| formula | space group | case | method | remark | result |
|---|---|---|---|---|---|
| monoclinic YGa2BN4 | Pm | - | mBJ | - | hole mass (harmonic mean over directions) 1.237 m_e |
| cubic lead titanate (PbTiO3) | Pm-3m | lattice parameters set to PbZrO3 values | SCAN | doubtful | hole mass (harmonic mean over directions) 1.722 m_e |
| Pb2ZrTiO6 | Pmm2 | - | LDA | doubtful | hole mass (harmonic mean over directions) 0.534 m_e |
| rhombohedral InFeO3 | R-3 | - | PBEsol | - | hole mass (harmonic mean over directions) 1.782 m_e; largest spin moment on one atom 3.952 μB |
| rhombohedral Zn3GaAlO6 | R3m | +3% uniaxial deformation along [0001] | r²SCAN | - | hole mass (harmonic mean over directions) 1.241 m_e |
| tetragonal SrAu2O4 | I41/a | - | PBEsol | doubtful | hole mass (harmonic mean over directions) 3.593 m_e |
| orthorhombic ordered WS1.5Te0.5 | Imm2 | under uniaxial strain of +1% in the [100] direction, other dimensions fixed | PBE+D3(BJ) | - | hole mass (harmonic mean over directions) 2.098 m_e; energy relative to the unstrained cell 1.187 meV/atom; uniaxial stress, positive in tension 2.073 GPa |
| rhombohedral Sc2InAlO6 | R3 | - | r²SCAN | doubtful | hole mass (harmonic mean over directions) 1.806 m_e |
| monoclinic Ca2HfSnO6 | C2/m | - | LAK | - | hole mass (harmonic mean over directions) 2.247 m_e |
| monoclinic HfGeSi4O12 | C2 | at 9 GPa | PBEsol | doubtful | hole mass (harmonic mean over directions) 6.482 m_e |
| CdZnS2 | P-4m2 | - | PBEsol | - | hole mass (harmonic mean over directions) 0.313 m_e |
| Sc4GaAl3N8 | Pm | -1% uniaxial strain along [100] | PBEsol | - | hole mass (harmonic mean over directions) 0.312 m_e; energy relative to the unstrained cell 1.351 meV/atom; uniaxial stress, positive in tension -4.196 GPa |